DFT results

crystal	space group	case	functional	result
Hf₆SnSi	Pm3̄	at the lattice parameters of Hf₆WSi	r2SCAN	mean NN distance 2.760 Å; mean Sn-site bond distance (CN = 12) 3.035 Å
Ba₃SrMn₂O₆	C2	at the lattice parameters of Ba₃SrCu₂O₆	r2SCAN	mean NN distance 2.174 Å; mean Mn-site bond distance (CN = 4) 1.993 Å
In₂ZrSe₃	P2₁/m	(010) biaxial strain, ε_∥ = +2.4%, ε_⊥ = 0	r2SCAN+rVV10	mean NN distance 2.775 Å; minimum first-shell coordination distance d_min of In 2.950 Å; maximum first-shell bond length around indium 3.712 Å
C₂H₆Br₅SeTa	Cmc2₁	(100) biaxial strain, ε_∥ = +1.6%, ε_⊥ = 0	r2SCAN+D3(BJ)	mean NN distance 1.699 Å; minimum first-shell coordination distance d_min of H 1.085 Å; maximum first-shell bond length around hydrogen 1.088 Å